Simulation summary

At the r2SCAN+rVV10 with HSE06 band edges level, an interstitial hydrogen atom in titanium disulfide (TiS<sub>2</sub>) (#166) (growth conditions most conducive to defect formation) shows a formation energy with the Fermi level at midgap of 0.70 eV.
According to r2SCAN meta-GGA, hole self-trapping in diopside (calcium magnesium metasilicate) (#15) has a self-trapping energy of 0.91 eV, a level position above the VBM of 2.25 eV, a strain energy of the distorted lattice of 1.34 eV and a barrier height for site-to-site hopping of 0.24 eV.
According to r2SCAN with HSE06 band edges, a cobalt substitutional on silicon in sinoite (disilicon dinitride oxide) has a charge-state transition level (+/0) referenced to the VBM of 0.71 eV, a charge-state transition level (+/0) under the CBM of 5.90 eV, a charge-state transition level (0/-) referenced to the VBM of 1.96 eV, a charge-state transition level (0/-) under the CBM of 4.65 eV, a charge-state transition level (-/2-) referenced to the VBM of 3.90 eV and a charge-state transition level (-/2-) under the CBM of 2.70 eV.
At the r2SCAN meta-GGA level, Mn<sub>3</sub>Al<sub>5</sub>(101) (#139) (outermost layer half a layer of Al, subsurface Al and Mn) shows a magnetization integrated within the sphere around each topmost Mn atom of 3.79 μB.